Computed values

* BeCd3S2Te2 (space group R3m), (11-20) surface, 6.3 Å film: r²SCAN theoretical bandgap energy 2.08 eV
* BaMg2Bi2 (101) (space group I4/mmm), 8.8 Å film: mBEEF CBM depth below vacuum 3.54 eV
* CoPdSn2 (10-10) (space group P-3m1), 6.8 Å film: PBEsol theoretical bandgap energy 0.00 eV
* Ni3InAl2 (space group P4/mmm): PBEsol (remark: without LO-TO splitting) top zone-centre optical mode 352 cm^-1